Computed values

Compound, Space group, Theory, Result
CsMnAs, P4/nmm, r²SCAN, ρ 4.94 g/cm3; decomposition energy ΔE_d (compound minus competing phases) -126 meV atom⁻¹; cohesive energy E_c 2.92 eV per atom
LiDyS2, P63/mmc, vdW-DF3-opt2, ρ 4.68 g/cm3; decomposition energy ΔE_d (compound minus competing phases) 57 meV atom⁻¹
Sc2NiRh, Fm-3m, r²SCAN, ρ 6.47 g/cm3; decomposition energy ΔE_d (compound minus competing phases) 20 meV atom⁻¹; cohesive energy E_c 5.29 eV per atom; electronic density of states at the Fermi level N(E_F) 0.61 per eV per atom
LiLaMg2, Fm-3m, r²SCAN, ρ 3.03 g/cm3; decomposition energy ΔE_d (compound minus competing phases) 88 meV atom⁻¹; cohesive energy E_c 2.26 eV per atom; electronic density of states at the Fermi level N(E_F) 0.44 per eV per atom